First-principles data

Ca5Ag2N2 (C2/m) by r2SCAN+rVV10 -> interband contribution to ε_2 at 3 eV 3.9, interband contribution to ε_2 at 5 eV 2.2
D019 Mg3Y (P63/mmc) by r²SCAN -> interband contribution to ε_2 at 0.5 eV 88, interband contribution to ε_2 at 0.75 eV 55, interband contribution to ε_2 at 1 eV 32, interband contribution to ε_2 at 1.25 eV 22, interband contribution to ε_2 at 1.5 eV 28, interband contribution to ε_2 at 2 eV 17
AuAgZr2 (P4mm) by r²SCAN -> interband contribution to ε_2 at 0.5 eV 7.2, interband contribution to ε_2 at 0.75 eV 7.5, interband contribution to ε_2 at 1 eV 23, interband contribution to ε_2 at 1.25 eV 30, interband contribution to ε_2 at 1.5 eV 25, interband contribution to ε_2 at 2 eV 27
Ca2MgRu2 (Immm) by r²SCAN -> interband contribution to ε_2 at 0.5 eV 9.7, interband contribution to ε_2 at 0.75 eV 8.3, interband contribution to ε_2 at 1 eV 5.5, interband contribution to ε_2 at 1.25 eV 9.2, interband contribution to ε_2 at 1.5 eV 17, interband contribution to ε_2 at 2 eV 25
La2CoPdN (P4/mmm) by r²SCAN -> interband contribution to ε_2 at 0.5 eV 35, interband contribution to ε_2 at 0.75 eV 30, interband contribution to ε_2 at 1 eV 28, interband contribution to ε_2 at 1.25 eV 24, interband contribution to ε_2 at 1.5 eV 17, interband contribution to ε_2 at 2 eV 17
Zn2Ni (P4/mmm) by r²SCAN -> interband contribution to ε_2 at 0.5 eV 23, interband contribution to ε_2 at 0.75 eV 5.0, interband contribution to ε_2 at 1 eV 3.1, interband contribution to ε_2 at 1.25 eV 4.6, interband contribution to ε_2 at 1.5 eV 9.3, interband contribution to ε_2 at 2 eV 9.3
In3CoLa4 (P4/mmm) by r²SCAN -> interband contribution to ε_2 at 3 eV 12, interband contribution to ε_2 at 5 eV 6.5
CuTiAs2 (P4/nmm) by r²SCAN -> interband contribution to ε_2 at 3 eV 21, interband contribution to ε_2 at 5 eV 9.7
AlAuPtTi (F-43m) by r²SCAN -> interband contribution to ε_2 at 3 eV 17, interband contribution to ε_2 at 5 eV 14
Y2NiPdC (P4/mmm) by r²SCAN -> interband contribution to ε_2 at 0.5 eV 35, interband contribution to ε_2 at 0.75 eV 19, interband contribution to ε_2 at 1 eV 18, interband contribution to ε_2 at 1.25 eV 18, interband contribution to ε_2 at 1.5 eV 18, interband contribution to ε_2 at 2 eV 16
In5Ho3 (Cmcm) by r²SCAN -> interband contribution to ε_2 at 3 eV 14, interband contribution to ε_2 at 5 eV 8.0
NiZn4 (I4/m) by r²SCAN -> interband contribution to ε_2 at 0.5 eV 68, interband contribution to ε_2 at 0.75 eV 55, interband contribution to ε_2 at 1 eV 41, interband contribution to ε_2 at 1.25 eV 31, interband contribution to ε_2 at 1.5 eV 25, interband contribution to ε_2 at 2 eV 26